HgZnTe2 (I-42d), (110) surface, 8.9 Å film by SevenNet-0 (machine-learned potential) -> surface energy 0.13 J/m²
Ba2Au5Ga (I4mm), (100) surface, 16.3 Å film by r2SCAN meta-GGA -> surface energy 0.66 J/m²
BaAu4As2 (C2/m), (010) surface, 13.2 Å film by MACE-MPA-0 (machine-learned potential) -> surface energy 0.55 J/m²
IrAsTe (P2_1/c), (110) surface, 13.1 Å film by DFT-LDA (remark: doubtful: it includes the strain energy of another functional's geometry) -> surface energy 1.68 J/m²
CaLa2Te3 (P-3m1), (10-10) surface, 15.5 Å film by PET-OMAD-S (machine-learned potential) -> surface energy 0.78 J/m²
RhGa4 (P-42_1c), (101) surface, 7.9 Å film by DFT-LDA (remark: doubtful: it includes the strain energy of another functional's geometry) -> surface energy 0.67 J/m²
YTi2Rh2 (I4/mmm), (100) surface, 8.4 Å film by HSE06 hybrid DFT (remark: doubtful: it includes the strain energy of another functional's geometry) -> surface energy 1.76 J/m²
MnPt2Zn8 (Immm), (010) surface, 10.5 Å film by HSE06 hybrid DFT (remark: not the ground state; doubtful: it includes the strain energy of another functional's geometry) -> surface energy 0.79 J/m²
InAl4P2As3 (Cm), (010) surface, 8.0 Å film by SCAN+rVV10 (remark: doubtful: it includes the strain energy of another functional's geometry) -> surface energy 0.94 J/m²
TaIr5 (Cmmm), (010) surface, 11.6 Å film by vdW-DF2 -> surface energy 1.96 J/m²
Sr6Rh2Ag (P-31m), (11-20) surface, 14.7 Å film by BEEF-vdW (remark: doubtful: it includes the strain energy of another functional's geometry) -> surface energy 0.57 J/m²
L10 CoNi, (110) surface, 8.6 Å film by MEAM (force field) -> surface energy 1.97 J/m²
Sc3RhCo2 (P4/mmm), (101) surface, 5.9 Å film by r2SCAN meta-GGA (remark: doubtful) -> surface energy 2.07 J/m²
Ag2GaS3 (Cc), (010) surface, 12.0 Å film by DFT-LDA (remark: doubtful: it includes the strain energy of another functional's geometry) -> surface energy 0.59 J/m²
Rb2AgNbSe4 (Fddd), (100) surface, 4.5 Å film by PET-OMat-S (machine-learned potential) -> surface energy 0.70 J/m²
Y2IrGe (P21/m), (010) surface, 8.2 Å film by DFT (PBEsol) -> surface energy 1.41 J/m²
Mg2Pd2In3 (C2/m), (100) surface, 9.1 Å film by DFT (PBEsol) -> surface energy 0.99 J/m²
Au6GeBi2 (P-3m1), (0001) surface, 17.4 Å film by HSE06 hybrid DFT (remark: doubtful: it includes the strain energy of another functional's geometry) -> surface energy 0.59 J/m²
Hf6Zr2N (Fm-3m), (111) surface, 20.6 Å film by MACE-MPA-0 (machine-learned potential) -> surface energy 1.54 J/m²
Ag4ZnIn2 (C2/m), (100) surface, 17.4 Å film by HSE06 hybrid DFT (remark: doubtful: it includes the strain energy of another functional's geometry) -> surface energy 0.67 J/m²
IrPt2 (P-3m1), (10-10) surface, 7.2 Å film by HSE06 hybrid DFT (remark: doubtful: it includes the strain energy of another functional's geometry) -> surface energy 2.05 J/m²
BaMg2Bi2 (I4/mmm), (101) surface, 13.2 Å film by DFT (PBEsol) -> surface energy 0.53 J/m²
MgCd4O5 (I-4), (100) surface, 15.7 Å film by DFT (PBEsol) -> surface energy 1.48 J/m²
La3Fe2B2N3 (I4/mmm), (100) surface, 7.3 Å film by DFT (PBEsol) -> surface energy 1.64 J/m²